Simulation summary

intermediate in the aqueous cleavage of the Si-H bond of Si-H on the dimer of a nine-atom cage cut from Si(100) and capped with H (a cluster model of silicon) by OH⁻ with N(CH3)4⁺, 3 further explicit waters, etchant at 1 mol/L, its parts already together, associative path; at this point: adduct / ωB97M-V/SMD//B3LYP-D4 / bond order (Wiberg) of the Si–H linkage to the departing fragment: 0.88 / IAO net charge q(Si) of the central atom: 0.43 e / IAO-derived partial atomic charge on the H being displaced: -0.15 e / WBI of the newly formed Si–O bond: 0.40
dissociation of adsorbed HfH(NH2)Cl into adsorbed HfH(NH2) and Cl on the Hf/N-terminated HfN(100) surface / r2SCAN+rVV10//rev-vdW-DF2 (remark: the same calculation in rev-vdW-DF2 missed its lab check) / transition-state energy relative to the adsorbed reactant: 0.75 eV